First-principles data

| Compound | Space group | System | Functional | Remark | Result |
|---|---|---|---|---|---|
| MgHfIrAl | F4̄3m | - | PBEsol+D3(BJ)-ATM | - | static dielectric constant 33 |
| ordered Mg₀.₅Hg₀.₅GeAs₂ | I4̄ | - | r2SCAN | - | effective mass of electrons 0.03 m_0 |
| PtCu₂Sn₂ | P6̄m2 | - | r2SCAN | - | formation energy from the elements -0.1 eV/atom |
| Sc₅C₃N | P6₃mc | +1.5% shear strain between [0001] and [1-100] | MACE-MPA-0 (machine-learned potential) | - | E_strained − E_unstrained 0.756 meV atom⁻¹; shear component of the stress tensor 1.066 GPa |
| RbCdAsF₆ | P312 | - | r2SCAN+D3(BJ)-ATM | doubtful: it includes the strain energy of another functional's geometry | formation energy from the elements -2.4 eV/atom |
| La₆SbAs₃Se₂ | C2 | - | HSE06 | - | formation energy from the elements -1.9 eV/atom |
| LiZnP | P4/nmm | - | PBEsol | - | elastic modulus C13 25.03 GPa; elastic modulus C33 101.9 GPa; elastic modulus C44 25.35 GPa; isotropic Poisson ratio (VRH) 0.287; speed of sound (longitudinal, polycrystalline) 4.994 km s⁻¹; polycrystalline shear wave velocity 2.729 km s⁻¹ |
| InAu₂ZnAl | P3m1 | - | PBEsol | - | K0 97 GPa |
| BeCdSe₂ | P4̄m2 | +0.5% biaxial strain in the (001) plane | PBEsol+D3(BJ) | - | theoretical energy band gap 1.4 eV |
| ScTiPd₂ | P4/mmm | - | PBEsol | without LO-TO splitting | top zone-centre optical mode 264 cm^-1 |
| Cd2HgMgSe4 | Pmm2 | - | GW (G0W0@PBEsol) | - | theoretical energy band gap 1.1 eV |
| LaTlO₃ | P6₃/mmc | - | PBEsol | - | effective mass of electrons 0.36 m_0 |